Crystal  Case  Method  Remark  Iron 3d content of the orbital vacated by vertical electron removal [%]  Carbon 2s content of the orbital vacated by vertical electron removal [%]  Oxygen 2p content of the orbital vacated by vertical electron removal [%]  r$_{rms}$ (ionized orbital, vertical ionization) [Å]
gaseous Fe(CO)2(NO)2  name: dicarbonyldinitrosyliron  ωB97M-V//ωB97X-D3(BJ)  spin-contaminated  75  7  7  1.2